DFT results

| compound | symmetry | case | theory | result |
|---|---|---|---|---|
| Co5Ge | P-3m1 | at 10 GPa | DFT (PBEsol) | DOS within ~0.2 eV of EF 1.379 states/eV per atom; electron spin polarization in an energy window around EF -65.37 %; largest single-site spin moment (m_max) 1.607 Bohr magnetons |
| CuFeF4 | Pbcn | - | r2SCAN meta-GGA | magnetic moment 0.00 Bohr magnetons per atom |